compound  symmetry  method  result
monoclinic Sr2FeTaO6  P21/c, No. 14  r2SCAN  volumetric mass density 6.74 g/cm^3; decomposition energy (negative if stable) -30 meV atom⁻¹; cohesive energy (E_coh) 6.27 eV/atom
spinel CuInSnS4  Imma, No. 74  r2SCAN  E_form -0.60 eV/atom